First-principles data

Q: What does WC give for the tetragonal CdBaAsF(1 0 0) surface (No. 129) (8.8 Å thick)?
A: The theoretical smallest direct gap is 1.172 eV.

Task: estimate the r²SCAN result for orthorhombic Rh3Co2Ru3 (No. 25).
Answer: net moment 0.6 μB/atom

Task: estimate the r²SCAN result for a neutral hafnium vacancy (Vac_{Hf}) in trigonal TaHfVC3 (No. 156) (periodic cell with 24 atoms).
Answer: density of states within about 0.4 eV of the Fermi level 0.328 states/eV per atom

Task: estimate the LDA+SOC result for the cubic WCs2Br6(1 1 1) surface (No. 225) (12.2 Å thick).
Answer: work function 4.3 eV

Q: What does r²SCAN give for a neutral platinum antisite on the aluminum site (Pt_{Al}) in tetragonal AlCuPt2 (No. 123) (periodic cell with 32 atoms)?
A: The density of states within about 0.4 eV of the Fermi level is 0.307 states/eV per atom.

Q: What does LDA give for triclinic AlIn6PSb6 (No. 1)?
A: The theoretical gap between filled and empty levels is 0.000 eV.

Q: What does r²SCAN give for the (100) surface of Cu2GeS3 (Cmc21) (11.0 Å film)?
A: The surface energy is 0.3 J/m2.

Task: estimate the LDA result for a neutral selenium vacancy (V_{Se}) (site 2 of 7) in trigonal Sn3HfSSe7 (No. 156) (periodic cell with 36 atoms) (remark: doubtful).
Answer: net spin moment of the cell 0.123 μB and largest spin moment on one atom 0.032 μB

Q: What does r²SCAN give for the tetragonal AlFe5Si4(1 0 1) surface (No. 123) (8.1 Å thick) (remark: doubtful: this method may have relaxed the cell to another structure than the given one)?
A: The net moment is 0.5 μB/atom.

Q: What does HSE06 give for tetragonal Nb2HgTl5S8 (No. 119) (distant dopant pair) (remark: doubtful: it includes the strain energy of another functional's geometry)?
A: The interaction energy of the pair (negative for attraction) is -0.724 eV.

Q: What does HSEsol give for the tetragonal AlZn2Mg2(1 0 0) surface (No. 127) (6.6 Å thick)?
A: The work function is 3.7 eV.

Q: What does r²SCAN give for a neutral oxygen interstitial defect (O_{i}) in tetragonal ZrScSi (No. 129) (periodic cell with 24 atoms)?
A: The largest shift of a host atom is 0.108 Å.

Q: What does sX-LDA give for a 2D slab of monoclinic Zr2Hf3S4Se6 (No. 8) (thickness of 2 layers)?
A: The theoretical smallest direct gap is 1.006 eV.

Task: estimate the PET-OMat-S (machine-learned potential) result for a bromine dopant on a tellurium site (Br_{Te}) (next to 3 Ag and 3 Sb) in rhombohedral Ag4GeSb3Te8 (No. 166) (1-in-16 replacement).
Answer: substitution energy -0.4 eV

Task: estimate the r²SCAN result for a tellurium dopant on a tantalum site (Te_{Ta}) in trirutile VTa2O6 (doped with 12.5% tellurium) (remark: not the ground state).
Answer: lattice constant a 4.760 Å, lattice constant c 9.257 Å, mean distance from the doped site to its 6 nearest neighbours 2.148 Å and change in volume per atom 1.095 %

Q: What does PBEsol give for the tetragonal Pt8Mg(1 1 0) surface (No. 139) (11.7 Å thick)?
A: The work function is 5.6 eV.

Q: What does r2SCAN+SOC give for an indium dopant on a zinc site (In_{Zn}) in tetragonal ZnRhHfSc (No. 99) (1-in-8 replacement)?
A: The density of states within about 0.4 eV of the Fermi level is 0.594 states/eV per atom.

Q: What does PBEsol give for tetragonal Al2GeSe (No. 122)?
A: The energy of formation is -0.3 eV/atom.

Task: estimate the r²SCAN result for an antimony dopant on a germanium site (Sb_{Ge}) (site 5 of 5) in trigonal ordered Sn0.3125Ge0.3125Si0.375 (No. 156) (1-in-15 replacement).
Answer: substitution energy 0.6 eV

Q: What does DD-r2SCANH give for a neutral O vacancy (next to 1 Ge, 1 Hf and 1 Si) in HfGeSi2O8 (Immm) (36-atom cell)?
A: The theoretical widest gap near the Fermi level is 4.744 eV and the theoretical gap between filled and empty levels is 4.744 eV.

In experiments on Ta2O5 (phase not stated), the electron affinity is 3.3 eV.
Task: estimate the r²SCAN result for the B-Ta2O5(0 0 1) surface (8.0 Å thick).
Answer: electron affinity 5.3 eV

Task: estimate the HSE06 result for the CaAl2Si2-type Mg2BaAs2(11-20) surface (No. 164) (13.4 Å thick).
Answer: electron affinity 2.5 eV

Task: estimate the PBEsol result for rhombohedral InYSe3 (No. 161).
Answer: lattice constant a 7.043 Å, lattice constant c 18.71 Å, density 5.463 g/cm³, mean distance to the nearest neighbour 2.708 Å and shortest distance between two atoms 2.683 Å

Task: estimate the AM05 result for a gold dopant on a silver site (Au_{Ag}) in orthorhombic Ga2AgRhLa (No. 67) (1-in-6 replacement) (remark: doubtful: it includes the strain energy of another functional's geometry).
Answer: substitution energy -0.8 eV